Zr2Nb in P4/nmm
functional: r²SCAN
theoretical energy band gap: 0.00 eV

β-zinc tetraborate
functional: r²SCAN
theoretical energy band gap: 6.36 eV

Mg2CoH5 in P4/nmm
functional: r²SCAN
theoretical energy band gap: 0.39 eV
experiment: band gap = 2.0 eV (empty Mg p-states to valence band edge, X-ray absorption and emission)

Rb2Ge2Se5 in C2/c, start: r²SCAN
functional: GW (G0W0 from r2SCAN)
theoretical energy band gap: 3.25 eV

monoclinic RuVTe3 in P21/m, #11
functional: HSE06
theoretical energy band gap: 0.00 eV

Sr2BeN2 in C2/m
functional: r²SCAN
theoretical energy band gap: 1.20 eV

Sr2Nb5O9 in P4/mmm
functional: r²SCAN
theoretical energy band gap: 0.00 eV

monoclinic Ge2Se3 in P21/c, #14, start: HSE06
functional: GW (G0W0 from HSE06)
theoretical energy band gap: 1.48 eV
experiment: Ge2Se3 (amorphous): optical gap = 1.8 eV

spinel LiCrGeO4 in Imma, #74
functional: HSE06
theoretical energy band gap: 4.51 eV

orthorhombic AlSiCN in Pmn21, #31
functional: GW (G0W0 from HSE06)
theoretical energy band gap: 4.78 eV

monoclinic P4O3S6 in P21/m, #11
functional: GW (G0W0 from r2SCAN)
theoretical energy band gap: 5.25 eV

monoclinic ordered Hg0.5Cd0.5Te0.25S0.75 in C2, #5
functional: G0W0 with spin-orbit coupling
theoretical energy band gap: 0.96 eV